In2NaKCl8 in I-4 was studied in r2SCAN+rVV10, where its conduction-band effective mass equals 0.55 m_e.
Within DFT (r2SCAN), CaCuBN in P4/nmm is found to have a shear modulus G of 70.8 GPa, an elastic modulus (E) of 177 GPa, a Poisson's ratio of 0.25, a mass per unit volume of 4.37 g/cm³, a bulk modulus of 120 GPa and a universal anisotropy index A^U of 0.30.
Al3Ir2NiTi2Sc in Amm2 was studied in DFT (r2SCAN), where its ε2^inter(3 eV) equals 18 and its ε2^inter(5 eV) equals 9.3.
Within DFT (r2SCAN), IrAuS2 in P63/mmc is found to have a linear pressure coefficient of Eg of 6.9 meV/GPa, a computed change in band gap per unit volumetric strain of -0.85 eV, a computed rate of change of the minimum vertical gap with the natural logarithm of volume of 0.06 eV and a bulk modulus of 123 GPa.